formula & space group & case & theory & remark & result \\
\hline
Al3InAs2P2 & Pm & - & DFT (PBEsol) & - & calculated band gap 1.39 eV \\
AlHgY2 & P4/mmm & - & HSE12 & - & density of states within about 0.2 eV of the Fermi level 0.285 states/eV per atom; mean Fermi velocity 7.117 10⁵ m/s \\
Ga2AlLaO6 & R-3 & - & MACE-MPA-0 (machine-learned potential) & - & lowest optical phonon at the zone centre (negative if imaginary) 89.84 cm⁻¹ \\
Mn6CO2 & P-31m & external pressure of 10 GPa & HSE06 hybrid DFT & - & density of states within about 0.2 eV of the Fermi level 0.276 states/eV per atom; spin polarisation near the Fermi level -88.83 %; largest spin moment on one atom 3.986 μB \\
HfRh & P4/mmm & on the lattice of TiRh & DFT (PBEsol) & - & bulk modulus 350 GPa \\
NiPt2Nb & I4/mmm & at the lattice parameters of HfPt2Ni & DFT-LDA & - & density of states within about 0.2 eV of the Fermi level 0.506 states/eV per atom; mean Fermi velocity 4.231 10⁵ m/s; largest spin moment on one atom 0.000 μB \\
Cu3MoTi3 & R3m & external pressure of 3 GPa & EAM (force field) & - & volume 15.1 Å³/atom \\
BiNi4Ag4 & I4/mmm & at the lattice parameters of Ag4Cd4Bi & HSE12s & - & net magnetic moment 0.46 μB/atom \\
MnPb2O3 & P-3m1 & - & rMS-RPBEl & doubtful: it includes the strain energy of another functional's geometry & formation energy -0.90 eV/atom \\
Ir4FeSr2Ge3 & P-4m2 & at the lattice parameters of Ca2FeIr4Ge3 & PBEsol+DMFT & - & largest lasting moment of a d shell in the paramagnet 2.472 μB; largest instantaneous moment of a d shell 2.712 μB \\
HfZnO3 & R-3c & - & MACE-MPA-0 (machine-learned potential) & - & shear modulus (Hill average) 86.81 GPa; Young's modulus (Hill average) 225.5 GPa; elastic constant C11 348.5 GPa; elastic constant C12 169.2 GPa; elastic constant C13 122.6 GPa; elastic constant C33 219.7 GPa \\
WBi2O6 & Aea2 & biaxially strained by -4.5% in the (001) plane, cell otherwise fixed & HSE06 hybrid DFT & - & calculated smallest direct gap 3.073 eV; energy relative to the unstrained cell 38.00 meV/atom; mean in-plane stress, positive in tension -10.69 GPa \\
AlPdTi & P63/mmc & - & HSE06 hybrid DFT & - & density of states within about 0.2 eV of the Fermi level 0.457 states/eV per atom \\
Ag4Au3Mg2 & C2/m & - & SevenNet-0 (machine-learned potential) & - & bulk modulus 88 GPa \\
SiGe7 & P-4m2 & at 1.5 GPa & B3PW91 & - & calculated smallest direct gap 1.522 eV \\
V7Zn & I4/mmm & - & HSE06 hybrid DFT & - & volume 13.2 Å³/atom \\